Within SevenNet-l3i5 (machine-learned potential), ordered In0.5Ga0.25Al0.25N (Cm, monoclinic) (+2% (001) biaxial strain) is found to have a strain energy of 8.090 meV atom⁻¹ and a ⟨σ∥⟩ (tension positive) of 4.728 GPa. Within SevenNet-l3i5 (machine-learned potential), Ti2MoWCN (Imm2, orthorhombic) (+1% (001) biaxial strain) is found to have a strain energy of 3.187 meV atom⁻¹ and a ⟨σ∥⟩ (tension positive) of 3.975 GPa. Ba2TiSnO6 (P4/mmm) (-2.4% biaxial strain in the (100) plane, other dimensions held) was studied in PET-MAD-S 1.6 (machine-learned potential), where its strain energy equals 20.74 meV atom⁻¹ and its ⟨σ∥⟩ (tension positive) equals -10.98 GPa. Within DFT (PBE), ordered Ga2P0.5Sb0.5Bi (I-42m, tetragonal) (ε_[001] = +1.5%, uniaxial) is found to have a strain energy of 1.042 meV atom⁻¹ and a longitudinal stress in uniaxial tension (+) or compression (−) of 0.783 GPa. CuAu-ordered GaAs0.5Sb0.5 (P-4m2, tetragonal) (-1.2% (001) biaxial strain) was studied in DFT (PBEsol), where its strain energy equals 2.409 meV atom⁻¹ and its ⟨σ∥⟩ (tension positive) equals -1.211 GPa. BaLiAgGeSe4 (I-4) (+3% uniaxial strain along [001]) was studied in PET-MAD-S 1.6+D3(BJ) (machine-learned potential), where its strain energy equals 2.165 meV atom⁻¹ and its longitudinal stress in uniaxial tension (+) or compression (−) equals 0.857 GPa. Within PET-OMat-S (machine-learned potential), In8As5Sb3 (Pm) (+3% biaxial strain in the (100) plane) is found to have a strain energy of 14.83 meV atom⁻¹ and a ⟨σ∥⟩ (tension positive) of 2.380 GPa. Within DFT (PBEsol), Al2NP (R3m, rhombohedral) (ε_[1-100] = +2%, uniaxial) is found to have a strain energy of 2.140 meV atom⁻¹ and a longitudinal stress in uniaxial tension (+) or compression (−) of 2.656 GPa.